Relaxed structures from a DFT study of interstitial F at the Ga core of the 30° Shockley partial in GaSb (F-43m)

They can include metastable forms and reference structures, such as a clean host or a free molecule. Learned potentials proposed many of the starting structures, and made any amorphous part.

The defect in the perfect supercell (FGa288Sb288, net moment 1 μB), relaxed in r2SCAN:
577
Lattice="22.5373 -21.2484 0 22.5373 21.2484 0 0 0 17.3492" pbc="T T T"
Sb 22.54 -18.591 0.002
Ga 25.043 -17.706 0.003
Sb 17.533 -15.036 0.003
Sb 25.044 -15.05 0.003
Ga 20.038 -14.157 0.002
Ga 27.547 -14.166 0.003
Sb 12.522 -11.502 0.001
Sb 20.037 -11.503 0.002
Sb 27.548 -11.509 0.003
Ga 15.027 -10.619 0.001
Ga 22.542 -10.62 0.002
Ga 30.052 -10.625 0.004
Sb 15.027 -7.965 0.001
Sb 22.542 -7.966 0.001
Sb 30.055 -7.965 0.001
Ga 10.016 -7.08 0.001
Ga 17.532 -7.082 0.001
Ga 25.046 -7.08 0.001
Ga 32.563 -7.087 0.01
Sb 10.017 -4.426 0.001
Sb 17.532 -4.428 0.001
Sb 25.044 -4.424 0.001
Ga 5.006 -3.541 0
Ga 12.521 -3.543 0.001
Ga 20.036 -3.545 0.001
Ga 27.547 -3.537 0
Sb 5.007 -0.886 0.001
Sb 12.522 -0.889 0.002
Sb 20.037 -0.89 0.002
Sb 27.549 -0.882 0.001
Sb 42.575 -0.883 -0.001
Ga 0.003 -0.001 0.004
Ga 7.511 -0.005 0.002
Ga 15.027 -0.007 0.002
Ga 22.54 -0.001 0.001
Ga 30.053 0.006 0.003
Sb 7.51 2.649 0.002
Sb 15.027 2.647 0.003
Sb 22.54 2.654 0.002
Sb 30.051 2.663 0.001
Sb 37.566 2.677 0.003
Ga 10.015 3.527 0.003
Ga 17.534 3.527 0.002
Ga 25.044 3.542 0.001
Ga 32.552 3.558 -0.001
Ga 40.071 3.559 0.003
Sb 10.012 6.18 0.004
Sb 17.535 6.18 0.005
Sb 25.043 6.198 0.002
Sb 32.553 6.212 0
Ga 12.518 7.054 0.006
Ga 20.036 7.075 0.004
Ga 27.547 7.086 0.001
Ga 35.059 7.092 0.001
Sb 12.52 9.704 0.007
Sb 20.037 9.731 0.005
Sb 27.546 9.742 0.001
Ga 22.538 10.623 0.002
Ga 30.049 10.631 0.001
Sb 22.538 13.28 0.002
Sb 30.049 13.286 0.001
Ga 25.041 14.167 0.001
Sb 25.04 16.822 0
Ga 20.021 17.702 -0.001
Ga 35.005 -3.432 0.075
Sb 35.026 -0.784 0.058
Ga 15.058 10.487 0.056
Sb 15.079 13.111 0.089
Sb 36.317 -4.439 2.147
Ga 21.287 -17.704 2.169
Sb 28.799 -15.054 2.171
Sb 21.287 -15.048 2.17
Ga 16.279 -14.154 2.172
Ga 23.791 -14.164 2.171
Sb 16.279 -11.501 2.171
Sb 23.792 -11.508 2.171
Sb 31.303 -11.516 2.171
Ga 11.269 -10.619 2.17
Ga 18.784 -10.619 2.171
Ga 26.295 -10.623 2.171
Sb 11.269 -7.964 2.17
Sb 18.784 -7.965 2.17
Sb 26.297 -7.967 2.17
Sb 33.807 -7.983 2.174
Ga 13.774 -7.081 2.17
Ga 21.289 -7.082 2.17
Ga 28.8 -7.079 2.17
Ga 36.309 -7.104 2.161
Sb 6.259 -4.423 2.169
Sb 13.774 -4.427 2.17
Sb 21.289 -4.428 2.17
Sb 28.797 -4.422 2.17
Ga 8.764 -3.542 2.17
Ga 16.279 -3.544 2.17
Ga 23.792 -3.541 2.17
Ga 31.301 -3.536 2.166
Ga 38.812 -3.533 2.163
Sb 1.256 -0.884 2.172
Sb 8.764 -0.887 2.171
Sb 16.279 -0.89 2.171
Sb 23.792 -0.885 2.17
Sb 31.301 -0.875 2.175
Sb 38.813 -0.876 2.164
Ga 3.759 0.001 2.171
Ga 11.269 -0.007 2.171
Ga 18.784 -0.008 2.17
Ga 26.295 0.002 2.169
Ga 41.32 0.004 2.166
Ga 33.781 0.079 2.213
Sb 11.269 2.647 2.172
Sb 18.786 2.646 2.172
Sb 3.758 2.656 2.171
Sb 26.296 2.658 2.17
Sb 33.792 2.717 2.192
Sb 41.32 2.66 2.169
Ga 6.261 3.539 2.171
Ga 13.774 3.526 2.173
Ga 21.288 3.537 2.171
Ga 28.799 3.546 2.17
Ga 36.311 3.56 2.172
Sb 13.776 6.179 2.176
Sb 21.289 6.193 2.172
Sb 28.798 6.202 2.17
Sb 36.312 6.213 2.172
Ga 16.293 7.024 2.195
Ga 8.765 7.076 2.171
Ga 23.791 7.083 2.17
Ga 31.3 7.093 2.17
Sb 16.307 9.666 2.22
Sb 23.791 9.739 2.171
Sb 31.301 9.748 2.17
Ga 11.272 10.608 2.171
Ga 18.789 10.616 2.176
Ga 26.294 10.627 2.17
Sb 18.784 13.276 2.172
Sb 26.293 13.282 2.17
Ga 21.287 14.166 2.172
Ga 28.796 14.171 2.169
Sb 21.284 16.824 2.167
Ga 23.789 17.708 2.169
Sb 22.538 -18.591 4.338
Ga 25.042 -17.706 4.339
Sb 25.043 -15.05 4.339
Sb 17.53 -15.047 4.338
Ga 20.034 -14.164 4.339
Ga 27.547 -14.166 4.339
Sb 12.521 -11.5 4.34
Sb 20.035 -11.508 4.339
Sb 27.548 -11.51 4.339
Ga 15.026 -10.618 4.34
Ga 22.539 -10.624 4.339
Ga 30.052 -10.625 4.339
Sb 15.027 -7.964 4.339
Sb 22.54 -7.969 4.338
Sb 30.052 -7.969 4.338
Ga 10.016 -7.08 4.338
Ga 17.531 -7.082 4.339
Ga 25.043 -7.082 4.338
Ga 32.555 -7.081 4.338
Sb 10.017 -4.425 4.338
Sb 17.531 -4.428 4.339
Sb 25.042 -4.426 4.339
Sb 32.557 -4.425 4.332
Sb 40.065 -4.424 4.332
Ga 5.008 -3.539 4.338
Ga 12.522 -3.543 4.339
Ga 20.035 -3.545 4.338
Ga 27.544 -3.539 4.338
Ga 35.065 -3.545 4.317
Sb 5.01 -0.884 4.34
Sb 12.523 -0.889 4.34
Sb 20.037 -0.891 4.338
Sb 27.542 -0.882 4.34
Sb 35.056 -0.881 4.335
Sb 42.57 -0.882 4.336
Ga 0 0.002 4.338
Ga 7.514 0 4.34
Ga 15.027 -0.008 4.34
Ga 22.538 -0.002 4.338
Ga 30.044 0.004 4.34
Ga 37.56 0.005 4.335
Sb 15.029 2.646 4.342
Sb 7.514 2.655 4.34
Sb 22.54 2.654 4.339
Sb 30.048 2.663 4.34
Sb 37.561 2.662 4.337
Ga 10.019 3.538 4.34
Ga 17.538 3.515 4.349
Ga 25.042 3.543 4.338
Ga 40.066 3.545 4.337
Sb 10.019 6.193 4.34
Sb 25.043 6.199 4.339
Sb 32.547 6.227 4.348
Ga 12.525 7.074 4.341
Ga 20.039 7.077 4.342
Ga 27.546 7.087 4.338
Ga 35.058 7.094 4.34
Sb 12.525 9.73 4.342
Sb 20.04 9.734 4.345
Sb 27.546 9.743 4.338
Ga 15.028 10.617 4.346
Ga 22.542 10.624 4.342
Ga 30.047 10.635 4.336
Sb 15.027 13.277 4.339
Sb 22.539 13.281 4.34
Sb 30.048 13.288 4.337
Ga 17.529 14.167 4.338
Ga 25.042 14.168 4.339
Sb 25.042 16.823 4.338
Ga 20.032 17.71 4.335
Ga 32.541 3.579 4.357
Sb 17.544 6.164 4.36
Ga 21.286 -17.705 6.507
Sb 28.8 -15.051 6.508
Sb 21.287 -15.049 6.507
Ga 16.278 -14.162 6.507
Ga 23.791 -14.165 6.507
Sb 16.278 -11.506 6.507
Sb 23.792 -11.509 6.507
Sb 31.305 -11.511 6.508
Ga 11.268 -10.616 6.507
Ga 18.783 -10.623 6.507
Ga 26.296 -10.624 6.507
Sb 11.269 -7.962 6.507
Sb 18.783 -7.968 6.507
Sb 26.296 -7.968 6.506
Sb 33.809 -7.97 6.505
Ga 13.774 -7.08 6.507
Ga 21.288 -7.084 6.507
Ga 28.799 -7.081 6.505
Ga 36.313 -7.081 6.508
Sb 6.261 -4.423 6.506
Sb 13.774 -4.426 6.508
Sb 21.286 -4.43 6.507
Sb 28.8 -4.425 6.504
Sb 36.311 -4.422 6.493
Ga 8.766 -3.54 6.507
Ga 16.279 -3.545 6.508
Ga 23.788 -3.542 6.506
Ga 31.304 -3.538 6.502
Ga 38.815 -3.537 6.501
Sb 1.253 -0.883 6.506
Sb 8.767 -0.885 6.507
Sb 16.28 -0.891 6.509
Sb 23.788 -0.886 6.507
Sb 31.303 -0.881 6.505
Sb 38.813 -0.881 6.504
Ga 3.757 0.002 6.507
Ga 11.271 -0.002 6.508
Ga 18.787 -0.015 6.511
Ga 26.289 0.003 6.507
Ga 33.809 0.002 6.504
Ga 41.318 0.003 6.506
Sb 18.791 2.637 6.514
Sb 3.757 2.658 6.507
Sb 11.272 2.653 6.508
Sb 26.292 2.659 6.507
Sb 33.805 2.663 6.505
Sb 41.319 2.659 6.506
Ga 6.262 3.541 6.508
Ga 13.777 3.534 6.508
Ga 21.29 3.538 6.509
Ga 28.794 3.547 6.507
Ga 36.309 3.548 6.506
Sb 13.777 6.19 6.509
Sb 21.291 6.194 6.511
Sb 28.796 6.204 6.507
Sb 36.31 6.204 6.506
Ga 8.767 7.081 6.508
Ga 16.281 7.074 6.511
Ga 23.793 7.083 6.509
Ga 31.292 7.112 6.508
Sb 16.282 9.732 6.513
Sb 23.794 9.739 6.51
Sb 31.297 9.761 6.508
Ga 11.271 10.622 6.508
Ga 18.784 10.623 6.51
Ga 26.296 10.627 6.508
Sb 18.782 13.281 6.508
Sb 26.294 13.283 6.508
Ga 21.286 14.168 6.507
Ga 28.797 14.171 6.507
Sb 21.285 16.824 6.505
Ga 23.789 17.709 6.506
Sb 22.538 -18.59 8.676
Ga 25.042 -17.706 8.676
Sb 17.53 -15.047 8.675
Sb 25.043 -15.05 8.676
Ga 20.034 -14.163 8.675
Ga 27.547 -14.165 8.676
Sb 12.521 -11.501 8.675
Sb 20.035 -11.508 8.676
Sb 27.548 -11.509 8.676
Ga 15.026 -10.619 8.675
Ga 22.539 -10.624 8.675
Ga 30.052 -10.625 8.676
Sb 15.027 -7.965 8.675
Sb 22.54 -7.969 8.676
Sb 30.05 -7.968 8.674
Ga 10.017 -7.079 8.676
Ga 17.531 -7.083 8.676
Ga 25.044 -7.082 8.675
Ga 32.553 -7.081 8.669
Sb 10.017 -4.424 8.676
Sb 17.531 -4.429 8.676
Sb 25.041 -4.427 8.673
Sb 32.555 -4.425 8.672
Sb 40.067 -4.422 8.672
Ga 5.01 -3.538 8.675
Ga 12.522 -3.542 8.676
Ga 20.036 -3.548 8.677
Ga 27.543 -3.539 8.67
Ga 35.058 -3.535 8.659
Sb 5.011 -0.883 8.674
Sb 12.523 -0.888 8.676
Sb 20.038 -0.894 8.679
Sb 27.543 -0.883 8.673
Sb 35.054 -0.874 8.675
Sb 42.571 -0.881 8.675
Ga 0.001 0.002 8.675
Ga 7.515 0 8.675
Ga 15.028 -0.006 8.676
Ga 22.539 -0.002 8.677
Ga 30.046 0.003 8.672
Ga 37.56 0.005 8.673
Sb 15.029 2.648 8.676
Sb 7.515 2.656 8.676
Sb 22.541 2.653 8.678
Sb 30.049 2.661 8.673
Sb 37.561 2.662 8.674
Ga 10.019 3.539 8.676
Ga 17.535 3.527 8.675
Ga 25.043 3.543 8.677
Ga 40.066 3.545 8.675
Ga 32.544 3.572 8.658
Sb 10.019 6.194 8.676
Sb 17.538 6.181 8.673
Sb 25.044 6.198 8.678
Sb 32.548 6.222 8.667
Ga 12.524 7.076 8.676
Ga 20.037 7.08 8.678
Ga 27.546 7.087 8.677
Ga 35.057 7.093 8.673
Sb 12.525 9.732 8.675
Sb 20.037 9.738 8.678
Sb 27.546 9.743 8.677
Ga 15.029 10.618 8.68
Ga 22.54 10.626 8.677
Ga 30.047 10.636 8.679
Sb 15.029 13.277 8.676
Sb 22.538 13.282 8.676
Sb 30.048 13.29 8.678
Ga 17.531 14.17 8.677
Ga 25.042 14.169 8.676
Sb 25.044 16.824 8.674
Ga 20.035 17.711 8.673
Ga 21.287 -17.703 10.844
Sb 28.799 -15.052 10.844
Sb 21.287 -15.048 10.844
Ga 16.279 -14.155 10.842
Ga 23.791 -14.164 10.844
Sb 16.279 -11.502 10.843
Sb 23.792 -11.508 10.844
Sb 31.303 -11.514 10.845
Ga 11.269 -10.618 10.844
Ga 18.784 -10.62 10.844
Ga 26.296 -10.623 10.844
Sb 11.269 -7.964 10.844
Sb 18.785 -7.966 10.844
Sb 26.296 -7.967 10.844
Sb 33.804 -7.981 10.835
Ga 13.774 -7.081 10.844
Ga 21.289 -7.084 10.845
Ga 28.8 -7.081 10.843
Ga 36.301 -7.092 10.84
Sb 6.259 -4.422 10.845
Sb 13.774 -4.427 10.845
Sb 21.29 -4.429 10.845
Sb 28.793 -4.423 10.839
Sb 36.32 -4.433 10.817
Ga 8.764 -3.54 10.845
Ga 16.279 -3.544 10.845
Ga 23.792 -3.541 10.844
Ga 31.294 -3.536 10.835
Ga 38.819 -3.528 10.84
Sb 1.258 -0.882 10.841
Sb 8.765 -0.886 10.844
Sb 16.28 -0.89 10.845
Sb 23.793 -0.886 10.845
Sb 31.302 -0.875 10.838
Sb 38.814 -0.873 10.845
Ga 3.76 0.002 10.843
Ga 11.27 -0.004 10.844
Ga 18.784 -0.008 10.845
Ga 26.296 0.002 10.844
Ga 41.321 0.005 10.845
Ga 33.788 0.065 10.814
Sb 18.786 2.646 10.845
Sb 3.759 2.658 10.843
Sb 11.27 2.65 10.844
Sb 26.296 2.658 10.844
Sb 33.795 2.707 10.824
Sb 41.32 2.662 10.844
Ga 6.263 3.54 10.844
Ga 13.775 3.531 10.844
Ga 21.288 3.538 10.845
Ga 28.8 3.546 10.843
Ga 36.31 3.558 10.84
Sb 13.776 6.185 10.844
Sb 21.289 6.194 10.845
Sb 28.799 6.202 10.844
Sb 36.312 6.211 10.842
Ga 8.766 7.078 10.845
Ga 16.285 7.055 10.84
Ga 23.791 7.083 10.845
Ga 31.301 7.093 10.843
Sb 16.291 9.706 10.834
Sb 23.791 9.739 10.846
Sb 31.301 9.748 10.844
Ga 11.271 10.61 10.845
Ga 18.785 10.623 10.847
Ga 26.294 10.627 10.845
Sb 18.782 13.282 10.846
Sb 26.293 13.283 10.845
Ga 21.287 14.169 10.845
Ga 28.796 14.172 10.846
Sb 21.29 16.827 10.841
Ga 23.793 17.71 10.842
Ga 34.995 -3.487 12.897
Sb 22.541 -18.588 13.012
Ga 25.044 -17.705 13.011
Sb 17.532 -15.039 13.011
Sb 25.044 -15.049 13.012
Ga 20.037 -14.158 13.012
Ga 27.547 -14.167 13.012
Sb 12.522 -11.502 13.013
Sb 20.037 -11.504 13.013
Sb 27.547 -11.51 13.013
Ga 15.027 -10.619 13.013
Ga 22.542 -10.621 13.013
Ga 30.051 -10.629 13.013
Sb 15.027 -7.965 13.013
Sb 22.542 -7.967 13.013
Sb 30.051 -7.97 13.013
Ga 10.017 -7.08 13.013
Ga 17.532 -7.082 13.013
Ga 25.046 -7.08 13.013
Ga 32.558 -7.094 13
Sb 10.017 -4.425 13.013
Sb 17.532 -4.428 13.013
Sb 25.044 -4.425 13.013
Sb 32.532 -4.435 13.007
Sb 40.071 -4.426 13.003
Ga 5.007 -3.539 13.014
Ga 12.522 -3.543 13.013
Ga 20.036 -3.545 13.013
Ga 27.547 -3.537 13.011
Sb 5.008 -0.884 13.013
Sb 12.522 -0.889 13.013
Sb 20.037 -0.89 13.014
Sb 27.549 -0.882 13.012
Sb 42.578 -0.875 13.014
Sb 35.035 -0.824 12.97
Ga 0.006 0.003 13.009
Ga 7.512 -0.003 13.013
Ga 15.027 -0.006 13.013
Ga 22.54 -0.001 13.013
Ga 30.053 0.006 13.009
Ga 37.562 0.017 13.015
Sb 15.028 2.648 13.013
Sb 7.512 2.652 13.013
Sb 22.541 2.654 13.014
Sb 30.052 2.662 13.011
Sb 37.563 2.672 13.009
Ga 10.017 3.533 13.013
Ga 17.534 3.526 13.013
Ga 25.044 3.542 13.013
Ga 32.552 3.56 13.01
Ga 40.069 3.555 13.011
Sb 10.016 6.187 13.013
Sb 17.536 6.179 13.012
Sb 25.043 6.198 13.014
Sb 32.553 6.213 13.013
Ga 12.523 7.064 13.013
Ga 20.036 7.076 13.013
Ga 27.547 7.086 13.013
Ga 35.059 7.092 13.012
Sb 12.522 9.718 13.013
Sb 20.036 9.732 13.013
Sb 27.546 9.742 13.013
Ga 15.04 10.572 12.997
Ga 22.538 10.624 13.014
Ga 30.049 10.631 13.013
Sb 15.051 13.222 12.973
Sb 22.538 13.28 13.013
Sb 30.049 13.286 13.013
Ga 17.538 14.162 13.024
Ga 25.041 14.168 13.013
Sb 25.04 16.823 13.013
Ga 20.037 17.712 13.009
Ga 21.311 -17.674 15.182
Sb 28.789 -15.065 15.182
Sb 21.3 -15.026 15.182
Ga 16.279 -14.158 15.181
Ga 23.803 -14.151 15.182
Sb 16.279 -11.503 15.182
Sb 23.798 -11.499 15.182
Sb 31.281 -11.545 15.184
Ga 11.269 -10.618 15.181
Ga 18.784 -10.621 15.182
Ga 26.301 -10.618 15.182
Sb 11.269 -7.964 15.182
Sb 18.784 -7.966 15.182
Sb 26.301 -7.963 15.182
Sb 33.754 -8.04 15.18
Ga 36.333 -7.558 15.232
Ga 13.774 -7.081 15.182
Ga 21.289 -7.082 15.182
Ga 28.804 -7.077 15.182
Sb 6.259 -4.425 15.182
Sb 13.774 -4.427 15.182
Sb 21.288 -4.428 15.182
Sb 28.801 -4.421 15.18
Ga 8.764 -3.542 15.182
Ga 16.279 -3.544 15.182
Ga 23.791 -3.54 15.181
Ga 31.302 -3.527 15.182
Sb 36.3 -3.467 15.152
Ga 38.913 -3.443 15.171
Sb 1.251 -0.886 15.181
Sb 8.764 -0.887 15.182
Sb 16.279 -0.89 15.182
Sb 23.793 -0.885 15.182
Sb 31.307 -0.872 15.18
Sb 38.881 -0.792 15.181
Ga 3.754 -0.002 15.182
Ga 11.269 -0.005 15.182
Ga 18.785 -0.008 15.182
Ga 26.296 0.002 15.181
Ga 33.812 0.019 15.181
Ga 41.371 0.074 15.182
Sb 11.269 2.649 15.182
Sb 18.786 2.646 15.183
Sb 3.752 2.652 15.182
Sb 26.296 2.658 15.182
Sb 33.804 2.674 15.178
Sb 41.348 2.713 15.181
Ga 6.256 3.53 15.182
Ga 13.774 3.529 15.183
Ga 21.288 3.538 15.182
Ga 28.8 3.546 15.181
Ga 36.311 3.554 15.18
Sb 13.775 6.182 15.183
Sb 21.288 6.194 15.183
Sb 28.799 6.202 15.182
Sb 36.312 6.208 15.181
Ga 8.755 7.054 15.183
Ga 16.284 7.055 15.18
Ga 23.791 7.082 15.182
Ga 31.3 7.095 15.181
Sb 16.285 9.705 15.184
Sb 23.791 9.739 15.183
Sb 31.301 9.749 15.182
Ga 11.244 10.562 15.184
Ga 18.783 10.608 15.184
Ga 26.294 10.626 15.182
Sb 18.788 13.265 15.183
Sb 26.293 13.282 15.182
Ga 21.288 14.166 15.182
Ga 28.797 14.169 15.182
Sb 21.281 16.822 15.181
Ga 23.786 17.707 15.181
F 36.469 -5.745 15.565
Sb 32.552 -4.425 17.346
Sb 40.053 -4.441 17.347
Ga 37.562 0.024 17.346
Ga 17.527 14.142 17.344
